DFT results

compound	system	theory	remark	result
NH<sub>2</sub>-terminated α-cristobalite SiO<sub>2</sub>(101) at 4.9 NH<sub>2</sub> nm⁻²	etch step (*O)SiF3 + HF(g) → *OH + SiF4(g) (HF breaking the last Si-O back bond; once the site has reacted with 2 HF), 1.63 nm² slab model	RPBE//r2SCAN+rVV10	not checked against measurements; the surface is metastable, as it has a lower form	E<sub>ads</sub> of the reactant (negative if bound) -0.45 eV; reaction energy ΔE<sub>r</sub> (free reactants → free products) -0.25 eV; energy of reaction for the most favourable site examined, with reactants and products at infinite separation -0.45 eV; E(adsorbed products) − E(separated reactants) -0.07 eV
fluorinated β-Ga2O3(010), with 11.6 F per nm²	ligand transfer F* + SOCl2 → Cl* + SOFCl, which hands Cl to a top Ga atom (originally bonded to 3 F and 2 O), 1.37 nm² cell	rev-vdW-DF2//r2SCAN+rVV10	not checked against measurements; the surface is metastable, as it has a lower form	reactant adsorption energy before reaction (negative means binding) -0.84 eV; reaction energy ΔE = E(separated products) − E(separated reactants) -0.25 eV; reaction energy to the adsorbed products, referenced to the separated reactants, excluding desorption -0.67 eV; desorption energy (E<sub>des</sub>) of the gas-phase product 0.42 eV; E<sub>rxn</sub> for the most stable form of the surface found, isolated reactants to isolated products -0.37 eV
H-covered (0001) surface of GaN	reaction Zn(C2H5)2(g) + H* → ZnC2H5* + C2H6(g) (exchange with a surface group; the molecule's C atom bonds to the surface group's H atom, and the rest of the molecule stays on the surface) at a surface Ga atom, H coverage of 3/4 monolayer, surface supercell of 1.05 nm²	ωB97M-V//r2SCAN+rVV10	not checked against measurements	reactant adsorption energy (negative if bound) -1.11 eV; net reaction energy including product desorption, from separated reactants to separated products -1.05 eV
β-Si3N4(0001) with 6.0 NH2 and 6.0 NH per nm²	reaction Ga-N-H* + AlMe3 → Ga-N-AlMe2* + CH4 (next cycle's ligand exchange; following N-H* + GaMe3 → N-GaMe2* + CH4 and then N-GaMe2* + NH3 → N-GaMe(NH2)* + CH4 and then N-GaMe(NH2)* + NH3 → N-Ga(NH2)2* + CH4; the grafted Ga is bonded to one N and one NH2 of the surface), 1.50 nm² cell	RPBE//r2SCAN+rVV10	not checked against measurements	E<sub>ads</sub> before reaction (negative = bound) -0.88 eV; reaction energy after byproduct desorption, relative to the separated reactants -0.88 eV; energy of reaction ΔE<sub>r</sub> at the most favourable site studied (reactants and products both separated) -1.54 eV; ΔE<sub>rxn</sub> from separated reactants to products still adsorbed on the surface -0.81 eV; desorption energy E<sub>des</sub> of the gaseous product -0.07 eV
hydroxylated monoclinic HfO<sub>2</sub> (-111) with terminal and bridging OH densities of 2.3 and 2.3 nm⁻² respectively	reaction OH* + N2H4 → NHNH2* + H2O (surface group's replacement), lateral cell size 1.31 nm²	r2SCAN+rVV10	not checked against measurements	E<sub>ads</sub> before reaction (negative = bound) -1.78 eV; reaction energy after byproduct desorption, relative to the separated reactants -0.23 eV; ΔE<sub>rxn</sub> from separated reactants to products still adsorbed on the surface -0.97 eV; desorption energy E<sub>des</sub> of the gaseous product 0.74 eV
(2×1)-reconstructed Si(100) surface with each dimer atom capped by a single H	etch step (*Si)2(*SiH)Si• + Cl2(g) → (*Si)2(*SiH)SiCl + Cl(g) (the dangling bond taking Cl from Cl2), 1.18 nm² slab model	rev-vdW-DF2//r2SCAN+rVV10	not checked against measurements; without the halogen atom's spin-orbit coupling	E<sub>ads</sub> of the reactant (negative if bound) -0.34 eV
Ge(001)-(2×1)-H surface	reaction Ge2H6(g) + H* → GeH3* + GeH4(g) (exchange with a surface group; the molecule's Ge atom gives one of its own H atoms to the leaving group, and takes the surface's) at a surface Sn atom next to Ge, lateral cell area of 2.56 nm²	r2SCAN+rVV10	not checked against measurements	reactant adsorption energy (negative if bound) -0.35 eV; energy of reaction from isolated reactants to isolated products, at the best site identified -0.38 eV
clean (110) surface of GaP	etch step CF4(g) → CF3 (near the surface, with no covalent bond to it) + F (on 1 Ga) (CF4 breaking its C-F bond), A = 1.25 nm² per surface cell	HSE06-D3(BJ)//r2SCAN+rVV10	not checked against measurements	reactant adsorption energy before reaction (negative means binding) -0.18 eV; energy of the lowest-lying product found for the same dissociation relative to the separated reactants (connectivity may differ from that written) -0.51 eV
Ge(111) capped by a monolayer of H, one on each topmost Ge	etch step (*Ge)3Ge(OCH3) + HF(g) → (*Ge)2GeF(OCH3) + *GeH (HF breaking the Ge-Ge back bond), A = 1.25 nm² per surface cell	ωB97M-V//r2SCAN+rVV10	not checked against measurements	reactant adsorption energy before reaction (negative means binding) -0.54 eV; reaction energy referenced to the separated reactants 0.32 eV
H-covered InN(0001)-2×2 with N adatoms	reaction NH2(g) + H* → NH3(g) (abstraction by a radical) at a surface N adatom, 1.30 nm² cell	r2SCAN+rVV10	not checked against measurements; the surface has already gained unpaired spins	reactant adsorption energy (negative if bound) -1.40 eV
LiF surface with (100) orientation	ligand transfer F* + SiCl(CH3)3 → Cl* + SiF(CH3)3, which hands Cl to a top Li atom (originally bonded to 5 F), A = 1.18 nm² per surface cell	rev-vdW-DF2//r2SCAN+rVV10	not checked against measurements	reactant adsorption energy before reaction (negative means binding) -0.28 eV; reaction energy to the adsorbed products, referenced to the separated reactants, excluding desorption 0.51 eV; E<sub>rxn</sub> for the most stable form of the surface found, isolated reactants to isolated products 0.01 eV
clean (10-10) surface of In<sub>0.25</sub>Ga<sub>0.75</sub>N	reaction Ga(CH3)3(g) → Ga(CH3)2* + CH3* (dissociative adsorption; Ga(CH3)2 goes to the N atom and CH3 to the Ga atom) at two bonded surface atoms (bare Ga and bare N), lateral cell area of 1.39 nm²	rev-vdW-DF2//r2SCAN+rVV10	not checked against measurements; one random arrangement of the alloy	reactant adsorption energy (negative if bound) -1.51 eV; energy of reaction, from isolated reactants to product -2.27 eV
MgCl<sub>2</sub> surface with (10-14) orientation	ligand transfer Cl* + CF3COOH → CF3COO* + HCl, which hands CF3COO to a top Mg atom (originally bonded to 5 Cl), A = 1.56 nm² per surface cell	rev-vdW-DF2//r2SCAN+rVV10	not checked against measurements	reactant adsorption energy before reaction (negative means binding) -0.92 eV; reaction energy ΔE = E(separated products) − E(separated reactants) -0.07 eV; reaction energy to the adsorbed products, referenced to the separated reactants, excluding desorption -0.39 eV; desorption energy (E<sub>des</sub>) of the gas-phase product 0.32 eV; E<sub>rxn</sub> for the most stable form of the surface found, isolated reactants to isolated products -0.11 eV
hydroxylated rutile SnO2(110), with 4.7 terminal OH and 4.7 bridging OH per nm²	reaction OH* + HCOOH → O2CH* + H2O (surface group's replacement), 1.29 nm² cell	HSE06-D3(BJ)//r2SCAN+rVV10	not checked against measurements; sensitive to the slab's thickness	reactant adsorption energy (negative if bound) -0.79 eV; net reaction energy including product desorption, from separated reactants to separated products 0.07 eV; energy of reaction from isolated reactants to isolated products, at the best site identified -0.24 eV; reaction energy to the adsorbed product state, referenced to the separated reactants, before desorption -0.76 eV; E<sub>des</sub> of the gaseous product 0.83 eV
hydroxylated monoclinic ZrO2(-111), with 2.3 terminal OH, 2.3 bridging OH and 2.3 H2O per nm²	reaction O-H* + ZrCp(NMe2)3 → O-Zr(C5H5)(NMe2)2* + HNMe2 (first ligand exchange), 1.33 nm² cell	HSE06-D3(BJ)//r2SCAN+rVV10	not checked against measurements	reactant adsorption energy (negative if bound) -1.25 eV; net reaction energy including product desorption, from separated reactants to separated products -1.83 eV; energy of reaction from isolated reactants to isolated products, at the best site identified -1.89 eV; reaction energy to the adsorbed product state, referenced to the separated reactants, before desorption -1.46 eV
(01-12) face of α-AlF<sub>3</sub> after addition of one AlF<sub>3</sub> formula unit	ligand transfer F* + AlCl(CH3)2 → Cl* + AlF(CH3)2, which hands Cl to the added Al atom (originally bonded to 5 F; already with 2 Cl in place of as many F), A = 1.92 nm² per surface cell	ωB97M-V//r2SCAN+rVV10	not checked against measurements	reactant adsorption energy before reaction (negative means binding) -2.25 eV; reaction energy ΔE = E(separated products) − E(separated reactants) 0.21 eV